Simulation summary

Calculations on an isolated N⁰–Ni⁰ atom pair (lowest electronic state found, head-on collision, by centre-of-mass energy) with scalar-relativistic PBE0 (remark: not checked against measurements) yield a minimum approach distance at an energy of 1000 eV of 0.3645 Å and a minimum approach distance at an energy of 3000 eV of 0.226 Å.
Calculations on an isolated Ni⁰–In⁰ atom pair (lowest electronic state found, head-on collision, by centre-of-mass energy) with scalar-relativistic r²SCAN (remark: not checked against measurements) yield a minimum approach distance at an energy of 1000 eV of 0.616 Å and a minimum approach distance at an energy of 3000 eV of 0.4451 Å.
With scalar-relativistic PBE0, we obtain for an isolated Sb⁰–Cs⁰ atom pair (lowest electronic state found, head-on collision, by centre-of-mass energy) (remark: not checked against measurements) a minimum approach distance at an energy of 1 eV of 2.498 Å, a minimum approach distance at an energy of 3 eV of 2.248 Å, a minimum approach distance at an energy of 10 eV of 1.948 Å, a minimum approach distance at an energy of 30 eV of 1.651 Å, a minimum approach distance at an energy of 100 eV of 1.310 Å and a minimum approach distance at an energy of 300 eV of 1.021 Å.
Calculations on an isolated Tc⁰–Hg⁰ atom pair (lowest electronic state found, head-on collision, by centre-of-mass energy) with scalar-relativistic LDA (remark: not checked against measurements) yield a minimum approach distance at an energy of 1 eV of 2.152 Å, a minimum approach distance at an energy of 3 eV of 1.997 Å, a minimum approach distance at an energy of 10 eV of 1.769 Å, a minimum approach distance at an energy of 30 eV of 1.515 Å, a minimum approach distance at an energy of 100 eV of 1.223 Å and a minimum approach distance at an energy of 300 eV of 0.978 Å.
With scalar-relativistic LDA, we obtain for an isolated F⁰–Mn⁰ atom pair (lowest electronic state found, head-on collision, by centre-of-mass energy) (remark: not checked against measurements) a minimum approach distance at an energy of 1 eV of 1.277 Å, a minimum approach distance at an energy of 3 eV of 1.238 Å, a minimum approach distance at an energy of 10 eV of 1.140 Å, a minimum approach distance at an energy of 30 eV of 0.975 Å, a minimum approach distance at an energy of 100 eV of 0.747 Å and a minimum approach distance at an energy of 300 eV of 0.562 Å.
Calculations on an isolated Co⁰–Tl⁰ atom pair (lowest electronic state found, head-on collision, by centre-of-mass energy) with scalar-relativistic Hartree-Fock (remark: not checked against measurements; lacks spin-orbit coupling, which matters here) yield a minimum approach distance at an energy of 1 eV of 2.348 Å, a minimum approach distance at an energy of 3 eV of 2.079 Å, a minimum approach distance at an energy of 10 eV of 1.751 Å, a minimum approach distance at an energy of 30 eV of 1.460 Å and a minimum approach distance at an energy of 100 eV of 1.155 Å.
Calculations on an isolated Tc⁰–W⁰ atom pair (lowest electronic state found, head-on collision, by centre-of-mass energy) with scalar-relativistic PBE0 (remark: not checked against measurements) yield a minimum approach distance at an energy of 300 eV of 0.937 Å, a minimum approach distance at an energy of 1000 eV of 0.713 Å and a minimum approach distance at an energy of 3000 eV of 0.525 Å.
With scalar-relativistic ωB97M-V, we obtain for an isolated Kr⁰–Zr⁰ atom pair (lowest electronic state found, head-on collision, by centre-of-mass energy) (remark: not checked against measurements) a minimum approach distance at an energy of 1000 eV of 0.634 Å and a minimum approach distance at an energy of 3000 eV of 0.4544 Å.
Calculations on an isolated pair of neutral He atoms (lowest electronic state found, head-on collision, by centre-of-mass energy) with scalar-relativistic LDA (remark: the same calculation in r2SCAN missed its lab check on noble gases' repulsion below 80 eV) yield a minimum approach distance at an energy of 1 eV of 1.301 Å, a minimum approach distance at an energy of 3 eV of 1.049 Å, a minimum approach distance at an energy of 10 eV of 0.751 Å, a minimum approach distance at an energy of 30 eV of 0.4663 Å, a minimum approach distance at an energy of 100 eV of 0.2319 Å and a minimum approach distance at an energy of 300 eV of 0.1159 Å.
Calculations on an isolated Nb⁰–Cd⁰ atom pair (lowest electronic state found, head-on collision, by centre-of-mass energy) with scalar-relativistic PBE0 (remark: not checked against measurements) yield a minimum approach distance at an energy of 1 eV of 2.267 Å, a minimum approach distance at an energy of 3 eV of 2.061 Å, a minimum approach distance at an energy of 10 eV of 1.774 Å, a minimum approach distance at an energy of 30 eV of 1.488 Å, a minimum approach distance at an energy of 100 eV of 1.181 Å and a minimum approach distance at an energy of 300 eV of 0.929 Å.
With scalar-relativistic MP2, we obtain for an isolated Ni⁰–Ta⁰ atom pair (lowest electronic state found, head-on collision, by centre-of-mass energy) (remark: not checked against measurements; less sure, as one determinant describes the pair poorly) a minimum approach distance at an energy of 300 eV of 0.846 Å.
Calculations on an isolated Ge⁰–Ru⁰ atom pair (lowest electronic state found, head-on collision, by centre-of-mass energy) with scalar-relativistic LDA (remark: not checked against measurements) yield a minimum approach distance at an energy of 1000 eV of 0.619 Å and a minimum approach distance at an energy of 3000 eV of 0.4476 Å.